First-principles data

According to PBE0-D3(BJ), gaseous TeF2 has a R(Te-F), central atom-ligand of 1.888 Å, an IAO partial charge of the central Te atom of 1.10 e and a central-atom Te charge from Bader charge analysis of 1.33 e.